| compound | functional | W-N bond length in the transition state (breaking bond) [Å] | ν_imag of the transition state (magnitude, slab frozen) [cm^-1] | q_Bader(ads) at the TS [e] | ZPE correction to the forward barrier [eV] |
|---|---|---|---|---|---|
| the reaction W((CH3)3CN)2(N(CH3)2)2* → W((CH3)3CN)(N(CH3)2)2* + (CH3)3CN* on W(110) | rev-vdW-DF2 | 3.58 | 66 | -1.32 | 0.00 |